{"formula": "Ta2AlC", "sg": "R-3m", "xc": "r2SCAN", "ΔH_f [eV per atom]": -0.52}
{"formula": "NaLi3Ca2Zr2F16", "sg": "P-4", "xc": "HSE06", "ΔH_f [eV per atom]": -3.69}